We ran DD-PBE0 on HSE06 geometries on substitutional S next to a F interstitial defect (S_{Si}–F_{i}) in Si (charge 0, spin 1/2, about Cs symmetry, nucleus: F with 1 Si at 1.62 Å, part of the defect, 3.24 Å from the atom with the most spin) (remark: probably depends on the cell's size; sensitive to the k-mesh; rough, as it's sensitive to the k-mesh) and found that its a_iso(¹⁹F) is 36.6 MHz and its ¹⁹F axial hyperfine parameter (A∥ − a_iso)/2 is 3.03 MHz.
We ran HSE on Ga-site Si next to a Ga-site vacancy (SiGa–VGa) in GaP (charge +1, spin 3/2, about Cs symmetry, nucleus: P with 4 Ga at 2.36 to 2.37 Å, 3.79 Å from the atom with the most spin) (remark: the ground state is unsure; the isotropic part lacks core polarization) and found that its smallest-magnitude principal value of the ³¹P hyperfine tensor is 6.61 MHz, its middle principal phosphorus-31 HFC value by magnitude is 7.00 MHz and its largest-magnitude principal value of the ³¹P hyperfine tensor is 25.9 MHz.
We ran ωB97X-D3(BJ) on the gas-phase protonolysis MoO2I2 + (CH3)3CNH2 → MoO2((CH3)3CNH)I + HI and found that its entropy of reaction at 298 K and 1 bar is -23.7 J/(mol K) and its zero-point energy difference (products minus reactants) is -13.8 kJ mol⁻¹.
We ran r2SCAN+rVV10 on a gain peak (mostly the symmetric stretch of H bonded to B and Ge) in the infrared difference spectrum (after less before, reacting groups only, field normal to the surface, 20 cm-1 line width) of the step B2H6(g) → BH3* + BH3(g) (at the two atoms of one dimer (bare Ge and bare Ge)) on Ge(001)-(2×1) slab with the remaining surface sites passivated by hydrogen (2.6 nm² cell) (remark: not checked against measurements; the product may have lower forms) and found that its IR band strength gained per cell, quoted for a single line with the same peak height is 7.9 km/mol.
We ran PBEsol ΔSCF on r2SCAN geometries on B-site C next to B-site Mg (CB–MgB) in h-BN (P6_3/mmc, No. 194) (at the measured lattice, charge 0, atom: C with 3 N at 1.30 to 1.41 Å, part of the defect) (remark: such values missed their lab check) and found that its C 1s XPS chemical shift vs. C on the N site (q = -1) is 8.07 eV.
When the reaction SiH3N(CH3)2* → N(CH3)2* + SiH3* on Si-terminated C54-TiSi2(111) precovered with 17.6 Ti per nm² (1.36 nm² cell) is calculated with optB88-vdW//rev-vdW-DF2 (remark: the same calculation in rev-vdW-DF2 missed its lab check on clean surfaces' barriers; the program warned about an electronic state; an adsorbed state may be short-lived; it may split as it lands), the activation energy from the adsorbed reactant is 0.18 eV.
We ran HSE06 on r2SCAN geometries on an O atom (bonded to 1 Ga and 2 Zn; to 1 Ga and 3 Zn without the defect; 2.89 Å from the defect) at interstitial H (charge +1; as a hydroxyl; nearest metals Zn at 2.4 Å, Zn at 2.5 Å, Zn at 2.6 Å, Zn at 3.2 Å and Zn at 3.2 Å) in amorphous oxide of Ga and Zn in the atomic ratio 1:2 (remark: such values missed their lab check; a learned potential made the glass) and found that its ¹⁷O quadrupole coupling C_Q (eQV_zz/h) is 5.90 MHz.
When the reaction In-O + H2 → In-H + H-O of one molecule with one In-O bond in a-In2O3 (at one 2.11 Å bond picked for a low transition state, with the attacked In bonded to 5 O, and the leaving O to 4 In at angles of 105°, 109° and 121° to the bond) is calculated with r2SCAN+rVV10 (remark: this method missed its lab check on reaction energies; a learned potential made the glass; other bonds change too; the search is unsure in glasses with a metal; reducing the cations instead may be far more favourable; the molecule falls apart with no barrier; the attacked bond doesn't fully break), the ΔG_rxn (25 °C, each gas at 1 bar) is 0.26 eV, the ΔG_rxn (400 °C, each gas at 1 bar) is 0.76 eV and the ΔG_rxn (900 °C, each gas at 1 bar) is 1.43 eV.
When the ligand redistribution ReF6(g) + Zn(C2H5)2(g) → Re(C2H5)F5(g) + Zn(C2H5)F(g) is calculated with PW6B95-D3(BJ)//ωB97X-D3(BJ) (remark: not checked against measurements; strong spin-orbit coupling is left out), the ΔH‡(298 K) relative to separated reactants on the doublet surface is 28.3 kJ mol⁻¹.
We ran optB88-vdW//rev-vdW-DF2 on the reaction Hf(NH3)(Cp)* → Hf(Cp)* + NH3* on Hf/N-terminated HfN(100) (remark: the same calculation in rev-vdW-DF2 missed its lab check; only an estimate, as no saddle converged) and found that its activation energy from the adsorbed reactant is 0.38 eV.
We ran optB88-vdW//rev-vdW-DF2 on the reaction OH* → H* + O* on Al/Rh-terminated RhAl(110) precovered with 5.9 Al(CH3) per nm² (1.01 nm² cell) (remark: the same calculation in rev-vdW-DF2 missed its lab check on clean surfaces' barriers; an adsorbed state may be short-lived; the layer rearranges into a higher form than its reference, and a lower one may exist; only an estimate, as no saddle converged) and found that its ETS − E(separately adsorbed products) is 0.37 eV.
When an O atom (neighbours Zn at 2.05 Å (which has 5 O), In at 2.07 Å (5 O), In at 2.20 Å (5 O), In at 2.38 Å (6 O); 3.78 Å from the defect) at an O vacancy (charge 0; the missing O was bonded to 3 In and 1 Zn; nearest metals Zn at 1.8 Å, In at 1.8 Å, In at 2.5 Å, In at 2.7 Å and Zn at 3.8 Å) in amorphous In-Zn oxide (In:Zn = 2:1) is calculated with r2SCAN with a full core hole (remark: such values missed their lab check; a learned potential made the glass), the O K-edge onset energy relative to that of the same atom in the defect-free cell is -0.53 eV and the defect-induced shift of the same atom's O K-edge absorption centroid is -0.22 eV.
We ran HSE on a Zn-site vacancy (VZn) in cubic ZnS (net spin 1 μB at charge -1 and 0 μB at charge -2) (remark: one charge is never the lowest (negative U); such values missed their lab check) and found that its relaxation energy in charge state -1, from the equilibrium geometry of charge state -2 is 0.26 eV, its electron–phonon coupling strength (Huang–Rhys factor) in charge state -1, from the geometry of charge state -2 is 14, its accepting-mode phonon energy ħΩ for charge state -1, along the -1/-2 configuration coordinate is 15 meV, its relaxation energy in charge state -2, from the equilibrium geometry of charge state -1 is 0.40 eV, its electron–phonon coupling strength (Huang–Rhys factor) in charge state -2, from the geometry of charge state -1 is 20 and its accepting-mode phonon energy ħΩ for charge state -2, along the -1/-2 configuration coordinate is 18 meV.
When an O atom (bonded to 2 In and 1 Ga; 3.14 Å from the defect) at an O vacancy (charge +2; the missing O was bonded to 1 In and 2 Ga; nearest metals Ga at 2.0 Å, In at 2.0 Å, Ga at 3.0 Å, Ga at 3.1 Å and Ga at 3.5 Å) in amorphous In-Ga-Zn oxide (In:Ga:Zn = 2:3:1) is calculated with LAK on r2SCAN geometries (remark: such values missed their lab check; a learned potential made the glass), the ¹⁷O quadrupole coupling C_Q (eQV_zz/h) is 4.26 MHz.
When an O atom (bonded to 2 Ga and 2 Zn; 3.82 Å from the defect) at interstitial H (charge -1; as a hydroxyl; nearest metals Zn at 2.2 Å, Zn at 2.5 Å, Ga at 2.7 Å, Ga at 2.8 Å and Ga at 3.0 Å) in amorphous oxide of Ga and Zn in the atomic ratio 1:1 is calculated with r²SCAN (remark: not checked against measurements; a learned potential made the glass; metals trap two of the electrons; without the cell's charged background, about 0.2 eV higher per unit of positive charge; with the core hole its sign may differ), the O 1s binding energy shift without final-state effects, relative to the O average in the defect-free film is -0.55 eV and the O 1s binding energy shift in the initial-state approximation, relative to the same atom without the defect is -0.17 eV.
We ran transition-state theory on HSE06//r2SCAN+rVV10 with r2SCAN+rVV10's prefactor on an isolated Ga adatom on single-layer MoS2 (remark: the same calculation in r2SCAN+rVV10 missed its lab check on barriers) and found that its single-path hopping rate in the most favorable direction at 25 °C is 6.3e+08 s⁻¹, its single-path hopping rate in the most favorable direction at 100 °C is 3.9e+09 s⁻¹, its single-path hopping rate in the most favorable direction at 250 °C is 3.1e+10 s⁻¹ and its single-path hopping rate in the most favorable direction at 400 °C is 1e+11 s⁻¹.
We ran r2SCAN ΔSCF on Hf-site Ba next to Hf-site Si (BaHf–SiHf) in monoclinic HfO2 (charge -2, atom: O with 1 Si at 1.65 Å, 1 Hf at 2.17 Å and 1 Ba at 2.48 Å, 1.6 Å from the defect) (remark: such values missed their lab check) and found that its O 1s XPS chemical shift vs. the equivalent site in the defect-free crystal is -0.62 eV, its O 1s XPS chemical shift vs. the mean of all oxygen sites in the defect-free crystal is -0.86 eV, its initial-state O 1s binding-energy shift with respect to the corresponding site in the pristine crystal is -0.95 eV and its final-state relaxation contribution to the O 1s BE shift from the perfect-lattice value at the same site is 0.33 eV.
When Si-site Y (YSi) in β-Si3N4 (P6_3/m, No. 176) is calculated with r²SCAN, the QTAIM charge of the Y atom with the defect in the -3 charge state is 2.03 e.
When an O atom (bonded to 1 In, 1 Ga and 2 Zn; 3.15 Å from the defect) at an O vacancy holding one H (charge -1; as H on metal; the missing O was bonded to 3 In and 1 Zn; nearest metals In at 2.0 Å, Zn at 2.4 Å, In at 2.4 Å, In at 2.5 Å and Zn at 2.9 Å) in amorphous phase of In-Ga-Zn-O with 2:1:3 cation stoichiometry is calculated with LAK on r2SCAN geometries (remark: such values missed their lab check; a learned potential made the glass; metals trap two of the electrons, and in HSE06 such forms are almost never as stable as charge +1; includes a lasting rearrangement of the glass), the ¹⁷O quadrupole coupling C_Q (eQV_zz/h) is 2.44 MHz.
We ran PBEsol on rescaled r2SCAN geometries on the C–vacancy complex in Re (P6_3/mmc, No. 194) (remark: not checked against measurements) and found that its log₁₀ cv for 50% C trapping at 100 °C (cv in vacancies per host atom) is -8.7, its log₁₀ cv for 50% C trapping at 400 °C (cv in vacancies per host atom) is -5.3 and its log₁₀ cv for 50% C trapping at 800 °C (cv in vacancies per host atom) is -3.7.
When O2_ad on the iridium (111) facet already bearing Cp ligands at a surface density of 1.9 nm⁻² (1.61 nm² cell) is calculated with rev-vdW-DF2 (remark: this method missed its lab check on clean surfaces; an adsorbed state may be short-lived; the layer has a lower arrangement that the search missed; the clean surface's cell may differ in width), the change in E_ads with respect to the pristine surface (positive = less strongly bound) is -0.10 eV.
When the reaction O-Ta(NMe2)4* + H2S → O-Ta(NMe2)3(SH)* + HNMe2 (co-reactant's ligand exchange; following O-H* + Ta(NMe2)5 → O-Ta(NMe2)4* + HNMe2; the grafted Ta is bonded to one O of the surface) on OH-terminated α-cristobalite SiO2(101) with 4.9 OH nm⁻² as single silanols (1.63 nm² cell) is calculated with HSE06-D3(BJ)//r2SCAN+rVV10 (remark: not checked against measurements), the energy change on reactant adsorption (adsorbed minus separated) is -0.47 eV, the net energy change from isolated reactants to isolated products is -0.60 eV, the E_rxn at the preferred site among those considered (non-interacting reactants to non-interacting products) is -0.62 eV, the reaction energy ΔEr before product desorption, referenced to the separated reactants is -1.31 eV and the energy cost of releasing the product molecule from the surface into the gas phase is 0.71 eV.
When the ligand transfer F* + SnCl4 → Cl* + SnFCl3, which hands Cl to a top Zn atom (originally bonded to 5 F) on ZnF2(110) (1.65 nm² cell) is calculated with transition-state theory on HSE06-D3(BJ)//r2SCAN+rVV10 (remark: r2SCAN+rVV10 missed its lab check on barriers; a higher saddle may lie on the way; the products lie above the transition state), the log10 of the unimolecular rate constant in s⁻¹ at 150 °C, adsorbed state to transition state is 10.0, the log10 of the unimolecular rate constant in s⁻¹ at 250 °C, adsorbed state to transition state is 10.4 and the log10 of the unimolecular rate constant in s⁻¹ at 350 °C, adsorbed state to transition state is 10.6.
We ran r2SCAN+rVV10 on the reaction GeH4(g) + H* → GeH3* + H2(g) (exchange with a surface group; the molecule's Ge atom gives one of its own H atoms to the leaving group, and takes the surface's) at a surface N atom on H-covered GaN(000-1) surface (H on three top atoms in four, 1.05 nm² cell) and found that its new Ge-N bond length in the product is 1.87 angstrom and its new Ge-H bond length in the product is 1.53 angstrom.